Computed values

formula	space group	case	functional	remark	result
diamond cubic Si	Fd-3m	C on Si's site next to interstitial Na, net spin 1 μB at charge 0 and 0 μB at charge -1	r²SCAN	one charge is never the lowest (negative U); the pair isn't bound at some charges; such energies were too low in their lab check	E$_{em}$ for electron capture at q = 0 (vertical, if radiative) 0.09 eV; vertical absorption energy for exciting an electron from the defect at charge -1 to the conduction band 0.42 eV; vertical optical emission energy, defect to valence band, charge -1 before capture 0.35 eV; vertical photoionization energy for hole emission from charge state 0 0.69 eV
2H-aluminum nitride	-	$\mathrm{V_{N}}$–$\mathrm{Zn_{Al}}$ pair, net magnetization 1 μB (q = +1), 0 μB (q = 0)	HSE06	such energies were too low in their lab check	E$_{em}$ for electron capture at q = +1 (vertical, if radiative) 2.95 eV; vertical absorption energy for exciting an electron from the defect at charge 0 to the conduction band 5.16 eV; vertical optical emission energy, defect to valence band, charge 0 before capture 0.43 eV; vertical photoionization energy for hole emission from charge state +1 2.64 eV